tetragonal Ti5In4 (space group No. 139)
functional: DFT (r2SCAN)
G-modulus: 40.6 GPa
elastic modulus: 107 GPa
Poisson's coefficient ν: 0.32
density: 6.76 g cm⁻³
inverse volume compressibility: 97.3 GPa
universal anisotropy index A^U: 3.3

tetragonal NbRhAl2 (space group No. 123)
functional: DFT (r2SCAN)
G-modulus: 93.7 GPa
elastic modulus: 239 GPa
Poisson's coefficient ν: 0.28
density: 6.95 g cm⁻³
inverse volume compressibility: 177 GPa
universal anisotropy index A^U: 0.63

tetragonal Ba7InSb2O2 (space group No. 139)
functional: r²SCAN+rVV10
G-modulus: 21.1 GPa
elastic modulus: 53.4 GPa
Poisson's coefficient ν: 0.26
density: 5.38 g cm⁻³
inverse volume compressibility: 37.3 GPa
universal anisotropy index A^U: 0.05

trigonal Sc3TiC2Se2 (space group No. 156)
functional: DFT (r2SCAN)
G-modulus: 96.8 GPa
elastic modulus: 234 GPa
Poisson's coefficient ν: 0.21
density: 4.87 g cm⁻³
inverse volume compressibility: 134 GPa
universal anisotropy index A^U: 0.01

barium tetragermanate-type BaSi4O9 (space group No. 150)
functional: DFT (r2SCAN)
G-modulus: 74.5 GPa
elastic modulus: 186 GPa
Poisson's coefficient ν: 0.25
density: 3.98 g cm⁻³
inverse volume compressibility: 121 GPa
universal anisotropy index A^U: 0.02

Cr2Ti3Sb(PO4)6 (space group P1)
functional: r²SCAN+U
G-modulus: 40.5 GPa
elastic modulus: 105 GPa
Poisson's coefficient ν: 0.29
density: 3.38 g cm⁻³
inverse volume compressibility: 80.4 GPa
universal anisotropy index A^U: 0.52

CaF2-type UN2
functional: DFT (r2SCAN)
G-modulus: 102 GPa
elastic modulus: 272 GPa
Poisson's coefficient ν: 0.33
density: 12.1 g cm⁻³
inverse volume compressibility: 270 GPa
universal anisotropy index A^U: 1.6
measured: density = 11.73 g/cm³ (face-centred cubic)

tetragonal Nb2MnIn (space group No. 123)
functional: DFT (r2SCAN)
G-modulus: 60.7 GPa
elastic modulus: 158 GPa
Poisson's coefficient ν: 0.31
density: 8.19 g cm⁻³
inverse volume compressibility: 135 GPa
universal anisotropy index A^U: 3.2